## scission of surface-bound Ru(PF3)2 into surface-bound Ru(PF3) and PF3 on Ru(0001)
r2SCAN+rVV10//rev-vdW-DF2 results
remark: the same calculation in rev-vdW-DF2 missed its lab check; an earlier saddle may be higher
intrinsic activation energy of the surface step, from the adsorbed reactant: 0.47 eV

## MoF6(ads) → MoF5(ads) + F(ads) on Mo(110) at a NH precoverage of 10.7 nm⁻², 1.12 nm² cell
rev-vdW-DF2 results
remark: this method missed its lab check on clean surfaces' barriers; DFT didn't follow the whole path
intrinsic activation energy of the surface step, from the adsorbed reactant: 0.73 eV